Q: What does r²SCAN+rVV10 give for AuSrSbTe3 in P2_1/m?
A: The nearest neighbours (Au–Au) is 2.85 Å, the nearest neighbours (Au–Te) is 2.87 Å, the nearest neighbours (Sb–Te) is 2.99 Å and the nearest neighbours (Sr–Te) is 3.36 Å.

Q: What does r²SCAN give for Au5CuPd in Cmmm?
A: The states at the Fermi level is 0.31 per eV per atom.

Task: estimate the r²SCAN result for MgBaHF3 in Cmcm.
Answer: quadrupole coupling size (Mg) 7.59 MHz, highest NQR line (Mg) 2.27 MHz, field gradient Vzz (H) 0.79 ×10²¹ V/m², field gradient's asymmetry (H) 0.02, quadrupole coupling size (H) 0.054 MHz and highest NQR line (H) 0.041 MHz

Q: What does r²SCAN give for Li5S2Cl in P21/c?
A: The mean Bader charge (Li) is 0.89 e, the mean Bader charge (S) is -1.74 e and the mean Bader charge (Cl) is -0.95 e.

Task: estimate the r²SCAN result for InPtRh2Sc4 in R-3m.
Answer: permittivity at 633 nm (ε1) -2.3 and permittivity at 633 nm (ε2) 6.8

Q: What does r²SCAN+rVV10 give for Th2AcLaAs4 in P2/m?
A: The mean Bader basin volume (La) is 23.6 Å³, the mean Bader basin volume (Ac) is 26.1 Å³, the mean Bader basin volume (Th) is 23.8 Å³ and the mean Bader basin volume (As) is 33.3 Å³.

Task: estimate the r²SCAN+rVV10 shifted to the HSE06 gap result for C19H18ClNO in P-1.
Answer: refractive index at 589 nm (at 39° from c) 1.73, refractive index at 589 nm (at 43° from a) 1.89 and refractive index at 589 nm (at 47° from a) 1.93

Q: What does r²SCAN give for ZrHfSb in Pnma?
A: The field gradient Vzz (Hf) is 9.56 ×10²¹ V/m², the field gradient's asymmetry (Hf) is 0.57, the quadrupole coupling size (Hf) is 779 MHz, the highest NQR line (Hf) is 161 MHz, the field gradient Vzz (Zr) is 3.42 ×10²¹ V/m² and the field gradient's asymmetry (Zr) is 0.89.

Q: What does r²SCAN give for GaIrMnV in I-4m2?
A: The elastic constant (C11) is 229 GPa, the elastic constant (C12) is 165 GPa, the elastic constant (C13) is 137 GPa, the elastic constant (C33) is 214 GPa, the elastic constant (C44) is 103 GPa and the elastic constant (C66) is 139 GPa.

Task: estimate the r²SCAN result for Sn3CuSr3 in C2/m.
Answer: states at the Fermi level 0.29 per eV per atom

Task: estimate the r²SCAN+U result for NiTe2O5 in Pnma.
Answer: electron density of states mass 2.8 m_e, effective density of conduction states at 300 K 1.2e+20 per cm³, distance to the next conduction band of its spin 0.03 eV, hole mass 3.2 m_e, hole density of states mass 4.5 m_e and effective density of valence states at 300 K 2.4e+20 per cm³

Task: estimate the r²SCAN result for PdNi6Cr2 in C2/m (remark: metallic, and in good metals electrons carry most of the heat).
Answer: bulk over shear modulus 2.07, longitudinal sound speed 5.85 km/s, transverse sound speed 3.17 km/s, mean sound speed 3.54 km/s, Debye temperature 467 K and minimum lattice thermal conductivity 1.3 W/(m K)

Q: What does r²SCAN give for BaSr2O3 in P-3m1?
A: The mean Bader charge (Ba) is 1.46 e, the mean Bader charge (Sr) is 1.54 e and the mean Bader charge (O) is -1.51 e.

Task: estimate the r²SCAN result for SrGaOsO5 in C2/c.
Answer: mean spins with what they induce (Os) 2.51 μB

Q: What does r²SCAN+rVV10 give for Ta2CSe2 in R-3m?
A: The field gradient Vzz (Ta) is -7.59 ×10²¹ V/m², the field gradient's asymmetry (Ta) is 0.00, the quadrupole coupling size (Ta) is 582 MHz, the highest NQR line (Ta) is 125 MHz, the field gradient Vzz (C) is 0.05 ×10²¹ V/m² and the field gradient's asymmetry (C) is 0.00.

Q: What does r²SCAN give for In9RbCs2 in I-4m2?
A: The energy above hull is 2 meV/atom, the cohesive energy is 2.25 eV/atom and the density is 5.40 g/cm³.

Task: estimate the r²SCAN+rVV10 result for PdKCsS2 in Imm2.
Answer: formation energy -1.06 eV/atom

Q: What does r²SCAN + SOC give for C10H13N3O in P-1?
A: The valence spin splitting is 0.00 meV, the valence spin splitting coefficient α is 0.00 eV Å, the conduction spin splitting is 0.00 meV and the conduction spin splitting coefficient α is 0.00 eV Å.

Q: What does r²SCAN give for TlV5S8 in Cm?
A: The bulk modulus is 66 GPa.

Q: What does r²SCAN give for Cu13P2 in P-1?
A: The plasma frequency is 3.69 eV, the rms Fermi velocity is 5.25 ×10⁵ m/s, the resistivity times mean free path is 20.7 ×10⁻¹⁶ Ω m², the lowest plasma frequency is 3.15 eV, the highest plasma frequency is 4.32 eV and the resistivity times mean free path along best axis is 15.7 ×10⁻¹⁶ Ω m².

Task: estimate the r²SCAN result for CuIrS4 in P21/c.
Answer: field gradient Vzz (Cu) 2.26 ×10²¹ V/m², field gradient's asymmetry (Cu) 0.50, quadrupole coupling size (Cu) 12.0 MHz and highest NQR line (Cu) 6.25 MHz

Task: estimate the r²SCAN+rVV10 result for C12H10Cl2HgN4O2 in P2/c.
Answer: distance to the next valence band 0.00 eV

Task: estimate the r²SCAN result for Sn2Zn2BaO7 in I4/mmm.
Answer: mean Bader basin volume (Ba) 22.1 Å³, mean Bader basin volume (Zn) 8.8 Å³, mean Bader basin volume (Sn) 9.5 Å³ and mean Bader basin volume (O) 12.9 Å³

Task: estimate the r²SCAN result for PtRhHfMg in F-43m.
Answer: unscreened plasma energy of free electrons 6.07 eV, lowest plasmon 12.28 eV, plasmonic quality −ε1/ε2 at 633 nm 0.50, sunlight absorbed by an opaque piece 39 %, daylight through a 10 nm film 49 % and mean interband ε2 from 800 to 2500 nm 23